Al segregated to the (21-31) twin boundary in hexagonal close-packed Ru, substituted for Ru, areal solute concentration 1.07 atoms/nm² by LAK + Landauer transport (remark: the same calculation in r2SCAN missed its lab check on pure metals' clean boundaries; may not be converged) → ΔRA relative to the clean boundary 0.060 fΩ m², area-specific resistance 0.838 fΩ m², mean electron reflection probability 56.0 %, Landauer conductance per unit area 0.6685 ×10¹⁵ S/m²
the second transition state in the aqueous cleavage of the Si-C bond of SiF3-CH3 (a cluster model of a low-k organosilicate) by HF2⁻, no further explicit waters, etchant at 1 mol/L, associative path; at this point: Si-F forms, Si-C breaks and H transfer by B3LYP-D4/C-PCM → r(Si–C_leaving) 2.085 Å, absolute value of the imaginary frequency 1088 cm⁻¹, Si-F distance (forming bond) 2.240 Å, ∠(incoming group···central atom–leaving group) 72 °
ferroelectric orthorhombic HfO2, vanadium at the hafnium position by DD-RSH-CAM (remark: less sure for a partly filled d or f shell; this method missed its lab check) → charge-state transition level (+/0) referenced to the VBM 1.86 eV, charge-state transition level (+/0) under the CBM 5.25 eV, charge-state transition level (0/-) referenced to the VBM 2.66 eV, charge-state transition level (0/-) under the CBM 4.45 eV, charge-state transition level (-/2-) referenced to the VBM 5.19 eV, charge-state transition level (-/2-) under the CBM 1.91 eV
Mn(CO)5I crystal, molecular crystal, space group Cmcm, 2 formula units per primitive cell by rev-vdW-DF2 (remark: this method missed its lab check on differences between like compounds; probably too high, as the crystal has no thermal expansion or disorder) → entropy of sublimation at 298 K and 1 bar 197 J/(mol K)
wurtzite AlN(0001) capacitor with short-circuited Pt(111) electrodes, monodomain ferroelectric 16 cation layers thick, fcc Pt constrained to its in-plane lattice, abrupt interfaces by LDA on r2SCAN+rVV10 geometries (remark: the same calculation in r2SCAN+rVV10 missed its lab check; an electrode reconstructed; includes any change in the interface's bonding) → electron barrier with polarization pointing away from the electrode minus that with it pointing toward the electrode 0.05 eV
the La adatom on Si-terminated ThSi2-type LaSi2(112), ideal cut, lowest-energy termination by RPBE + transition-state theory with r2SCAN vibrations (remark: the same calculation in r2SCAN missed its lab check on pure metals' adatoms; a lower path may exist; uses lower magnetic states in which it wasn't relaxed; this ideal face wouldn't be stable in equilibrium) → log10 of the defect diffusivity along [-110] in cm²/s at 300 °C -26.9, decimal logarithm of the thickness-weighted surface mass diffusivity δD in cm³/s at 100 °C, [-110] direction, in the stoichiometric crystal -86.2, decimal logarithm of the thickness-weighted surface mass diffusivity δD in cm³/s at 300 °C, [-110] direction, in the stoichiometric crystal -59.0, decimal logarithm of the thickness-weighted surface mass diffusivity δD in cm³/s at 400 °C, [-110] direction, in the stoichiometric crystal -51.5
SiI2OH on Ru/Si-terminated RuSi(110) (CsCl prototype) by rev-vdW-DF2 (remark: this method missed its lab check) → formation energy (gas-phase reference states: H2O, SiH4, HI, H2) -4.39 eV
gas-phase cleavage of the parent ion CO2⁺ into the fragment ion CO⁺ and atomic O by ωB97M-V//ωB97X-D3(BJ) (remark: not checked against measurements) → D(0 K) 5.97 eV
gas-phase reaction Ir(EtCp)(cod) + HF → IrF(cod) + EtCpH, cod: 1,5-cyclooctadiene by PBE0-D3(BJ) → transition-state imaginary wavenumber (magnitude) 793 cm⁻¹, F-H distance of the breaking bond at the TS 1.149 Å, Ir-C distance of the breaking bond at the TS 3.199 Å, d(C-H) of the forming bond in the transition state 1.396 Å, d(Ir-F) of the forming bond in the transition state 2.099 Å
reaction H2* + F* → HF* + H* on Si-terminated MnP-type RhSi(011) (axes b < a < c) by harmonic transition-state theory on rev-vdW-DF2 (remark: this method missed its lab check on barriers; a lower path, on which other bonds change too, may exist) → log10(k_f/s⁻¹) at 200 °C, per site at unit coverages -6.0, log10(k_f/s⁻¹) at 300 °C, per site at unit coverages -3.4, log10(k_f/s⁻¹) at 400 °C, per site at unit coverages -1.5, log10 of the reverse reaction rate per site in s⁻¹ at unit coverages and 300 °C 8.0
Si(111), with one OH on each top Si atom, surface O atom (bonded to Si, and to Si of the adsorbate; level with the adsorbate-free surface's top heavy atom) beside the adsorbed product of the step O-H* + SiMe3(NMe2) → O-SiMe3* + HNMe2, coverage 0.87 per nm² by r2SCAN on r2SCAN+rVV10 geometries (remark: an idealized termination; the product may have lower forms) → atoms-in-molecules (AIM) charge on O in the ground state -1.65 e, O Bader charge (core-hole state, incl. hole charge) -0.95 e
amorphous HfO2 between TiN(001) electrodes with 5.2 more O per nm², model's 38 N atoms bonded to six Ti in the electrode in a stack by PBEsol on r2SCAN geometries (remark: atoms' shifts narrowly missed their lab check; one small model of the interface; the stack has a lower, rebuilt form) → average initial-state N 1s chemical shift from the mean binding energy in the electrode interior -0.16 eV, minimum initial-state contribution to the N 1s binding-energy shift, measured from the mean line inside the electrode -0.37 eV, maximum initial-state N 1s core-level shift relative to the mean line inside the electrode 0.03 eV
zinc blende CdS, hydrogen in an interstitial position (H_i) by DD-RSH-CAM → shortest H–S separation, defect charge +1 1.34 Å, shortest H–Cd separation, defect charge -1 2.08 Å
wurtzite ZnO, lithium at the zinc position (Li_Zn), q = -1 by PBEsol (partly with r2SCAN force constants) + T-matrix (remark: not checked against measurements; the defect's scattering is probably a little low; a weak resonance can come from the cell's size) → resonant frequency of phonon–defect scattering 5.3 THz
gaseous AlBrI, name: bromoiodoaluminium by ωB97X-D3(BJ) → charge on the Al atom from Hirshfeld population analysis (HPA) 0.32 e, charge on the Br atom from Hirshfeld population analysis (HPA) -0.18 e, charge on the I atom from Hirshfeld population analysis (HPA) -0.14 e, spin population (Hirshfeld) of the aluminum atom 0.72, spin population (Hirshfeld) of the bromine atom 0.12, spin population (Hirshfeld) of the iodine atom 0.16
CoSi (cobalt silicide) (space group P213), phosphorus at the silicon position (P_Si) by DFT (r2SCAN) → relaxation volume V_rel calculated with a supercell of 216 lattice sites -0.6 Å^3, distance from the point-defect atom to the closest cobalt atom 2.25 Å, Bader charge on the P point-defect atom -0.39 e
an O vacancy near the interface of amorphous Al2O3 on amorphous InGaZnO4, 0.7 Å into the amorphous InGaZnO4 from interface 2 by DFT (r2SCAN) (remark: one site in one model; one charge is only metastable; the glass itself may hold the carrier; a lower structure may be missing; the same calculation in HSE06 missed its lab check) → E_t − E_v (+2/0), a-InGaZnO4 2.09 eV
wurtzite GaN, N vacancy, q = +3 by DFT (r2SCAN) (remark: a lower structure may have been missed; this charge state may not be the stable one) → d(vac–Ga) for the 3 Ga atoms closest to the vacancy 2.35 Å, d(vac–Ga) for the 4th nearest Ga atom 2.44 Å
bare W(110), reaction MoOF4 → MoF4* + O* at a full inhibitor layer of bis(dimethylamino)dimethylsilane (bound by SiMe2(NMe2)2 → SiC4H12N* + C2H6N*; 1.3 per nm²), 1.48 nm² cell by r2SCAN+rVV10 (remark: not checked against measurements; from a constrained structure, not a true saddle; the top may be a constrained point on the way into the layer) → E_TS − E(separated reactants) -1.57 eV, E_TS(inhibited) − E_TS(uninhibited), each at its best site 2.70 eV
initially bare TiN(100), after adsorbing 5.6 O per nm², reaction O(g) → O(surface), 0.71 nm² cell by RPBE//r2SCAN+rVV10 (remark: not checked against measurements; a rebuilt layer, which a real surface needn't reach) → cumulative average reaction energy up to this coverage, starting from zero -5.82 eV
unsupported 6-cation-layer Hf0.5Zr0.5O2 (110) slab cleaved from the tetragonal P42/nmc phase, indices in the a, b, c = 3.6, 3.6, 5.2 Å setting, Hf/Zr alternating plane by plane, adsorbate-free by r2SCAN+rVV10 (remark: the same calculation in HSE06 missed its lab check; it may have no barrier to the lower form; only metastable; the k-mesh can miss a band edge) → ionisation energy I from bulk E_v (mean of top and bottom faces) 8.16 eV
clean Si0.75Ge0.25(001)-2×1, strained to the lattice of Si (−1.0%), reaction GeH4(g) → GeH3* + H* (dissociative adsorption) at the two atoms of one dimer (bare Ge and bare Ge), 2.36 nm² cell by HSE06-D3(BJ)//r2SCAN+rVV10 (remark: not checked against measurements; one random arrangement of the alloy) → pre-reaction adsorption energy, negative when bound -0.54 eV, reaction energy from separated reactants to product -1.80 eV
wurtzite-type CoO(0001) surface with a bridging OH coverage of 5.7 nm⁻² (model of the native oxide of Co), reaction OH* + Hacac → acac* + H2O (Hacac = acetylacetone (enol)), surface cell area 1.40 nm² by r2SCAN+rVV10 → Bader net atomic charge of the reacting H at the saddle point 0.62 e
α-quartz SiO2, copper in an interstitial position neighboring nitrogen at the oxygen position (Cu_i–N_O), charge +1, spin 1/2, about C1 symmetry, nucleus: Cu with 1 N at 1.82 Å and 3 O at 1.93 to 2.31 Å, part of the defect and with the most spin by PBEsol on HSE06 geometries (remark: not checked against measurements) → ⁶³Cu NQCC (eQV_zz/h) -45.4 MHz